{"formula": "Ga2InPd9", "sg": "P4/mmm", "xc": "r2SCAN", "elastic stiffness C11 [GPa]": 191, "elastic stiffness C12 [GPa]": 161, "elastic stiffness C13 [GPa]": 160, "elastic stiffness C33 [GPa]": 193, "elastic stiffness C44 [GPa]": 69.9, "elastic stiffness C66 [GPa]": 69.8}
{"formula": "B4CoHf", "sg": "Pbam", "xc": "r2SCAN", "elastic stiffness C44 [GPa]": 147, "elastic stiffness C55 [GPa]": 153, "elastic stiffness C66 [GPa]": 231}
{"formula": "La4PSTe2", "sg": "P2/m", "xc": "r²SCAN+rVV10", "elastic stiffness C46 [GPa]": 24.3}
{"formula": "ScMn2Pd5", "sg": "I4/mmm", "xc": "r2SCAN", "elastic stiffness C11 [GPa]": 207, "elastic stiffness C12 [GPa]": 106, "elastic stiffness C13 [GPa]": 129, "elastic stiffness C33 [GPa]": 202, "elastic stiffness C44 [GPa]": 89.4, "elastic stiffness C66 [GPa]": 79.9}
{"formula": "BiIrZr", "sg": "F-43m", "xc": "r2SCAN", "elastic stiffness C11 [GPa]": 232, "elastic stiffness C12 [GPa]": 103, "elastic stiffness C44 [GPa]": 61.7}
{"formula": "AgSbSr", "sg": "P63/mmc", "xc": "r²SCAN+rVV10", "elastic stiffness C11 [GPa]": 122, "elastic stiffness C12 [GPa]": 43.6, "elastic stiffness C13 [GPa]": 23.3, "elastic stiffness C33 [GPa]": 58.4, "elastic stiffness C44 [GPa]": 27.9}
{"formula": "Co12Nb2P7", "sg": "P-6", "xc": "r2SCAN", "elastic stiffness C11 [GPa]": 390, "elastic stiffness C12 [GPa]": 194, "elastic stiffness C13 [GPa]": 163, "elastic stiffness C33 [GPa]": 354, "elastic stiffness C44 [GPa]": 128}
{"formula": "NiNbO4", "sg": "P2/c", "xc": "r²SCAN+U", "elastic stiffness C44 [GPa]": 65.9, "elastic stiffness C55 [GPa]": 90.6, "elastic stiffness C66 [GPa]": 32.8, "elastic stiffness C15 [GPa]": 5.8, "elastic stiffness C25 [GPa]": -29.1, "elastic stiffness C35 [GPa]": -29.8}
{"formula": "HNdO5S", "sg": "P21/c", "xc": "r2SCAN", "elastic stiffness C46 [GPa]": 17.4}
{"formula": "Li3B7O12", "sg": "P-1", "xc": "r2SCAN", "elastic stiffness C44 [GPa]": 20.6, "elastic stiffness C55 [GPa]": 34.5, "elastic stiffness C66 [GPa]": 78.8, "elastic stiffness C14 [GPa]": -12.9, "elastic stiffness C15 [GPa]": 8.6, "elastic stiffness C16 [GPa]": -20.4}
{"formula": "Al2Ga4La3", "sg": "C2/m", "xc": "r2SCAN", "elastic stiffness C46 [GPa]": -2.8}
{"formula": "α-Ti", "measured": "C11 = 162.4 GPa (single crystal), C12 = 92 GPa (hcp, single crystal, 298 K), C13 = 69 GPa (α, hexagonal close-packed, single crystal, 298 K, adiabatic), C33 = 180.7 GPa (α, hexagonal close-packed, single crystal, 298 K, adiabatic), C44 = 46.7 GPa (hcp, single crystal, 298 K)", "xc": "r2SCAN", "elastic stiffness C11 [GPa]": 190, "elastic stiffness C12 [GPa]": 87.2, "elastic stiffness C13 [GPa]": 76.4, "elastic stiffness C33 [GPa]": 198, "elastic stiffness C44 [GPa]": 52.2}
{"formula": "AgCu2F6", "sg": "P21/c", "xc": "r2SCAN", "elastic stiffness C44 [GPa]": 24.4, "elastic stiffness C55 [GPa]": 22.1, "elastic stiffness C66 [GPa]": 62.7, "elastic stiffness C15 [GPa]": -12.9, "elastic stiffness C25 [GPa]": -0.5, "elastic stiffness C35 [GPa]": -6.3}
{"formula": "CaRhIn", "sg": "P-62m", "xc": "r2SCAN", "elastic stiffness C11 [GPa]": 117, "elastic stiffness C12 [GPa]": 67.1, "elastic stiffness C13 [GPa]": 64.6, "elastic stiffness C33 [GPa]": 103, "elastic stiffness C44 [GPa]": 41.6}
{"formula": "Al2HfPt", "sg": "Cmcm", "xc": "r2SCAN", "elastic stiffness C11 [GPa]": 264, "elastic stiffness C12 [GPa]": 90.5, "elastic stiffness C13 [GPa]": 134, "elastic stiffness C22 [GPa]": 299, "elastic stiffness C23 [GPa]": 102, "elastic stiffness C33 [GPa]": 192}
{"formula": "AgBaS6Sn2", "sg": "C2/c", "xc": "r²SCAN+rVV10", "remark": "elastically unstable", "elastic stiffness C46 [GPa]": 2.5}
{"formula": "C4CuN4Ni", "sg": "Cmcm", "xc": "r²SCAN+rVV10", "elastic stiffness C11 [GPa]": 327, "elastic stiffness C12 [GPa]": 69.8, "elastic stiffness C13 [GPa]": 4.8, "elastic stiffness C22 [GPa]": 298, "elastic stiffness C23 [GPa]": 10.7, "elastic stiffness C33 [GPa]": 23.5}
{"formula": "C4Ti5V", "sg": "C2/m", "xc": "r2SCAN", "elastic stiffness C46 [GPa]": 18.4}
{"formula": "lomonosovite (Na5O13PSi2Ti2)", "xc": "r2SCAN", "elastic stiffness C44 [GPa]": 51.7, "elastic stiffness C55 [GPa]": 39.3, "elastic stiffness C66 [GPa]": 61.8, "elastic stiffness C14 [GPa]": 4.5, "elastic stiffness C15 [GPa]": 4.8, "elastic stiffness C16 [GPa]": -4.6}
{"formula": "BaFe4O7Y", "sg": "P21", "xc": "r²SCAN+U", "elastic stiffness C11 [GPa]": 150, "elastic stiffness C12 [GPa]": 106, "elastic stiffness C13 [GPa]": 78.1, "elastic stiffness C22 [GPa]": 182, "elastic stiffness C23 [GPa]": 102, "elastic stiffness C33 [GPa]": 165}
{"formula": "AsBi2PSc4", "sg": "P2/m", "xc": "r2SCAN", "elastic stiffness C44 [GPa]": 58.8, "elastic stiffness C55 [GPa]": 58.1, "elastic stiffness C66 [GPa]": 42.9, "elastic stiffness C15 [GPa]": -14.8, "elastic stiffness C25 [GPa]": 15.0, "elastic stiffness C35 [GPa]": 0.3}
{"formula": "CaYAgSe2S", "sg": "Cmcm", "xc": "r2SCAN", "elastic stiffness C11 [GPa]": 113, "elastic stiffness C12 [GPa]": 33.5, "elastic stiffness C13 [GPa]": 34.9, "elastic stiffness C22 [GPa]": 94.4, "elastic stiffness C23 [GPa]": 33.4, "elastic stiffness C33 [GPa]": 87.8}
{"formula": "AgVOF4", "sg": "P21/c", "xc": "r2SCAN", "elastic stiffness C44 [GPa]": 12.6, "elastic stiffness C55 [GPa]": 8.2, "elastic stiffness C66 [GPa]": 15.4, "elastic stiffness C15 [GPa]": 5.4, "elastic stiffness C25 [GPa]": 3.8, "elastic stiffness C35 [GPa]": 3.2}
{"formula": "CoO6PbSe2", "sg": "Pna21", "xc": "r²SCAN+U", "elastic stiffness C11 [GPa]": 75.9, "elastic stiffness C12 [GPa]": 43.5, "elastic stiffness C13 [GPa]": 36.3, "elastic stiffness C22 [GPa]": 76.6, "elastic stiffness C23 [GPa]": 42.5, "elastic stiffness C33 [GPa]": 162}